crystal; case; theory; remark; quadrupole coupling C_Q of ¹⁷O [MHz]
InGaZnO4 (amorphous); "O atom (bonded to 1 In and 2 Ga; 3.69 Å from the defect) at interstitial H (charge -1; as a hydroxyl; nearest metals Ga at 2.5 Å, Ga at 2.5 Å, Zn at 2.6 Å, Zn at 3.0 Å and In at 3.3 Å)"; HSE06 on r2SCAN geometries; "such values missed their lab check; a learned potential made the glass; it may ionize in a larger cell; metals trap two of the electrons, and in HSE06 such forms are almost never as stable as charge +1; includes a lasting rearrangement of the glass; the sign means little, as η is near 1"; -4.33